* GaN, Ca–Cd defect pair (Ca_{Ga}–Cd_{Ga}), charge +1, spin 3/2, about C1 symmetry, nucleus: Ga with 4 N at 1.92 to 1.96 Å, 1.96 Å from the atom with the most spin, the higher in isotropic coupling's size of 2 such: HSE (remark: a state with opposed spins is lower; the ground state is unsure; the isotropic part lacks core polarization) ⁶⁹Ga isotropic hyperfine coupling -34.2 MHz, anisotropic part (A∥ − a_iso)/2 of the ⁶⁹Ga hyperfine interaction 0.58 MHz